Computed values

* RhCuAl4 (No. 97): DFT (PBEsol) formation energy -0.44 eV/atom
* TaMo3N4 (No. 187): r2SCAN+SOC formation energy -0.69 eV/atom
* ordered Mg0.5Zn0.5Te (No. 115), -3% equibiaxial strain in (001): DFT (PBE) energy relative to the unstrained cell 9.356 meV/atom, mean in-plane stress, positive in tension -1.574 GPa
* B2SbP (No. 115): PBEsol+D3(BJ) mean electron effective mass 0.30 m_e